## chd adsorbed on Ru(0001) precovered with 5.9 Cl per nm², 1.02 nm² cell, chd: 1,3-cyclohexadiene
RPBE//rev-vdW-DF2 results
remark: the same calculation in rev-vdW-DF2 missed its lab check on clean surfaces
E_ads (negative if bound): 1.00 eV
change in adsorbate binding energy from the clean surface (positive = weakened, negative = strengthened): 1.72 eV

## short-circuited Pt(111)/wurtzite AlN(0001)/Pt(111) capacitor, 8 cation planes thick, fcc Pt strained to fit the film, single domain, with 1/3 F added for each outermost cation at its top interface, at the bottom electrode
PBEsol with a finer k-mesh on r2SCAN+rVV10 geometries results
remark: the same calculation in r2SCAN+rVV10 missed its lab check; an electrode reconstructed; an interface reacted; includes any change in the interface's bonding
ΔΦ_B for electrons (P away from electrode − P toward electrode): -0.09 eV

## gaseous Ni(CH3C(O)O)Cp
ωB97M-V//ωB97X-D3(BJ) results
ground-state spin multiplicity: 3

## corundum (Al2O3), Zn–H complex (Zn_Al–H_i), charge +1, spin 1/2, about C1 symmetry, nucleus: Al with 6 O at 1.82 to 1.98 Å, 1.89 Å from the atom with the most spin
r2SCAN on HSE06 geometries results
remark: the isotropic part lacks core polarization
isotropic hyperfine parameter a for ²⁷Al: -20.7 MHz
²⁷Al anisotropic hyperfine constant b (A∥ = a + 2b): 0.67 MHz